amorphous HfO2 surface bearing 6.7 OH groups per nm², reaction HfCl4 → HfCl3* + Cl* at a full inhibitor layer of hexafluoroacetylacetone (enol) (bound by Hhfac + OH* → C5HO2F6* + H2O; 2.5 per nm²), less one molecule per cell,, 1.19 nm² slab cell, gas phase at 10 Pa by transition-state theory on rev-vdW-DF2//r2SCAN+rVV10 (remark: not checked against measurements; one patch of a glass that a learned potential made; the product can fall back, so it assumes a further step that takes 1 s; the reference layer relaxed to a lower form; with estimated vibrations) => log10 of the site-normalised net rate (s⁻¹) at 150 °C, parallel reactions not considered 2.1, log10 of the site-normalised net rate (s⁻¹) at 250 °C, parallel reactions not considered -0.8, log10 of the site-normalised net rate (s⁻¹) at 350 °C, parallel reactions not considered -2.8
amorphous Si3N4 with 4.3 NH2 and 4.3 NH per nm², reaction N-H* + Hf(NMe2)4 → N-Hf(NMe2)3* + HNMe2 (Hf(NMe2)4 = tetrakis(dimethylamido)hafnium) at a full inhibitor layer of phenol (bound by phenol → C6H5O* + H*; 1.7 per nm²), 1.16 nm² cell, gas at 10 Pa by transition-state theory on optB88-vdW//r2SCAN+rVV10 (remark: not checked against measurements; its edge-sharing tetrahedra may be unusually reactive; one patch of a glass that a learned potential made; the slab has a lower form; with estimated vibrations) => activation energy for reaction out of the adsorbed state from the Arrhenius equation at 250 °C 0.85 eV, log10 of the rate constant from the adsorbed state in s⁻¹ at 250 °C 2.4, decadic logarithm of the reverse reaction rate constant, k in s⁻¹, at 250 °C 10.8, log10 of the reaction probability at 250 °C -4.2